Ta2C [No. 164], Pt impurity, rich limits set by the pure elements or spontaneous vacancies, ignoring other compounds by PBEsol on r²SCAN geometries (remark: the same calculation in r2SCAN missed its lab check; this route is in doubt) => equilibrium activation energy of diffusion by Ta vacancies, from its most stable site (Ta-rich) 7.47 eV, equilibrium activation energy of diffusion by Ta vacancies, from its most stable site (C-rich) 6.47 eV